With HSE06 hybrid DFT, we obtain for a Hf atom (bonded to 7 O at 2.05 to 2.25 Å; 5.9 Å into the amorphous HfO2 from the interface) in a stack of HfO2 on Si(001) (remark: one small model of the interface) a ground-state Hf partial charge from intrinsic atomic orbitals of 1.52 e.
With LAK on r2SCAN geometries, we obtain for an O atom (bonded to 1 In, 1 Ga and 2 Zn; 3.25 Å from the defect) at an O vacancy (charge 0; the missing O was bonded to 2 Ga and 2 Zn; nearest metals Ga at 1.5 Å, Zn at 1.8 Å, Zn at 1.9 Å, Ga at 2.4 Å and Zn at 3.5 Å) in amorphous InGaZnO4 generated with a cooling rate of 3 K/ps (remark: such values missed their lab check; a learned potential made the glass) a nuclear quadrupole coupling constant C_Q of ¹⁷O of -2.23 MHz.
With RPBE//rev-vdW-DF2, we obtain for Cu(CH3) adspecies on the Al termination of CuAl2(001) (theta phase) (remark: the same calculation in rev-vdW-DF2 missed its lab check) a formation energy w.r.t. Cu(s) + CH4(g) + H2(g) of 0.79 eV.
With transition-state theory on optB88-vdW//r2SCAN+rVV10, we obtain for the reaction O-H* + HfCl4 → O-HfCl3* + HCl at a full inhibitor layer of pivalic acid (bound by tBuCOOH + OH* → C5H9O2* + H2O; 2.8 per nm²), less one molecule per cell, on a-SiO2 (4.1 OH/nm²) (surface cell area 1.45 nm², p = 10 Pa) (remark: not checked against measurements; one patch of a glass that a learned potential made; the slab has a lower form; with estimated vibrations) an Arrhenius activation energy of the reaction from the adsorbed state at 250 °C of 0.57 eV, a log k (base 10, k in s⁻¹) for the surface reaction from the adsorbed state at 250 °C of 7.6, a log10 k_r (reverse reaction, k_r in s⁻¹) at 250 °C of 10.0, an activation energy from the local Arrhenius slope for gaseous product desorption at 250 °C of 0.39 eV, a decadic logarithm of the rate constant for release of the gaseous product from the surface in s⁻¹ at 250 °C of 11.9 and a log10 of the reaction probability per impingement at T = 250 °C of 0.0.
With r2SCAN+rVV10 on rescaled rev-vdW-DF2 geometries, we obtain for subsurface interstitial O under the Ru(10-10) surface (1.4 O atoms/nm², most stable site 2.15 to 4.3 Å deep) (remark: the same calculation in rev-vdW-DF2 missed its lab check on pure metals) an absorption energy (O referenced to gas-phase H2O − H2, negative = exothermic) of 3.60 eV and a ΔE relative to on-surface O of 4.07 eV.
With LAK on r2SCAN geometries, we obtain for an O atom (bonded to 3 In and 1 Ga; 2.46 Å from the defect) at interstitial H (charge -1; as a hydroxyl; nearest metals Zn at 2.3 Å, Ga at 2.5 Å, In at 2.7 Å, In at 2.7 Å and In at 2.7 Å) in amorphous In-Ga-Zn-O (In:Ga:Zn = 3:2:1) (remark: such values missed their lab check; a learned potential made the glass; it may ionize in a larger cell; metals trap two of the electrons, and in HSE06 such forms are almost never as stable as charge +1; includes a lasting rearrangement of the glass) a nuclear quadrupole coupling constant C_Q of ¹⁷O of -2.93 MHz.
Calculations on the reaction Ni(dmap)* + H* → Ni* + Hdmap* on Si-terminated NiSi2(111) (Hdmap: 1-dimethylamino-2-propanol, dmap: 1-dimethylamino-2-propoxide) with harmonic transition-state theory on optB88-vdW//rev-vdW-DF2 (remark: the same calculation in rev-vdW-DF2 missed its lab check on barriers; the saddle is only one stage's, and another may be higher; DFT didn't follow the whole path) yield a log₁₀(k_1/s⁻¹), forward step, per site with θ = 1 for each adsorbed reactant, T = 200 °C of -7.5, a log₁₀(k_1/s⁻¹), forward step, per site with θ = 1 for each adsorbed reactant, T = 300 °C of -3.5, a log₁₀(k_1/s⁻¹), forward step, per site with θ = 1 for each adsorbed reactant, T = 400 °C of -0.8 and a log10 of the reverse rate constant in s⁻¹ at 300 °C, per site at unit coverages of 8.2.
With scalar-relativistic r2SCAN, we obtain for a two-atom system of uncharged Li and Si in free space (lowest of the calculated electronic states) a HOMO level at 0.6 Å separation of -5.30 eV, a HOMO level at 0.7 Å separation of -5.28 eV, a HOMO level at 0.8 Å separation of -5.21 eV, a HOMO level at 0.9 Å separation of -5.07 eV, a HOMO level at 1 Å separation of -4.90 eV and a HOMO level at 1.1 Å separation of -4.70 eV.